Within PBE, HfTiO4 in Pnc2 (-1.2% biaxial strain in the (001) plane) is found to have a theoretical smallest valence-to-conduction band gap at the same k-point of 3.193 eV.

GeSiO4 in P321 was studied in PBEsol, where its cell volume per atom equals 16.9 Å^3/atom.

rocksalt scandium mononitride in Fm-3m (uniaxial strain ∥ [110]: -3.6%, transverse dimensions constant) was studied in TPSS, where its average DOS within approximately ±0.2 eV of the Fermi level equals 0.026 states/eV per atom.

tetragonal Al1 B1 N2 in P-4m2 was studied in RPBE+D3, where its electron effective mass equals 0.42 m_e.

trigonal Pt1 S4 Sn1 in P-3m1 (under biaxial strain of +1.5% in the (0001) plane) was studied in PET-OMAD-S+D3(BJ) (machine-learned potential) (remark: doubtful: it relaxed to a cell whose proportions differ from the given one's by over 8%), where its total energy per atom referenced to zero strain equals 3.934 meV/atom and its average of the two in-plane principal stresses (tension taken as positive) equals 2.304 GPa.

hexagonal C2 Mo1 Si1 in P6_3mc (under biaxial strain of +1% in the (10-10) plane) was studied in PBEsol, where its cell volume per atom equals 11.6 Å^3/atom.

Within HSE06@PBE, a sheet of MoS2 (-1.6% biaxial strain in its plane) is found to have a theoretical VBM–CBM gap of 2.37 eV.

Within PBEsol, β-nickel monoaluminide is found to have an a-axis lattice constant of 2.862 angstrom, a ρ_calc of 6.071 g cm⁻³ and a mean NN distance of 2.478 angstrom. Experimentally, NiAl (Pm-3m) has a = 2.887 Å (B2) and a density of 5.86 g/cm³.

Within r2SCAN, a sheet of As2Se3 (arsenic(III) selenide) is found to have an E_vac − E_CBM of 3.93 eV.

Within PBE, monoclinic Al2 Ga2 Ge1 O8 in C2/m (uniaxial strain ∥ [001]: +2.4%, transverse dimensions constant) is found to have an electron effective mass of 0.31 m_e.

Within r2SCAN, orthorhombic Cd1 Hg1 Se1 Te1 in Pmm2 is found to have a cell volume per atom of 32.3 Å^3/atom.

monoclinic In2 N5 Sc3 in C2/m (uniaxial strain ∥ [001]: +1%, transverse dimensions constant) was studied in PBEsol (remark: doubtful: the differences between the cells may be largely numerical noise or rounding), where its reciprocal of the direction-averaged inverse hole effective mass equals 0.493 m_e.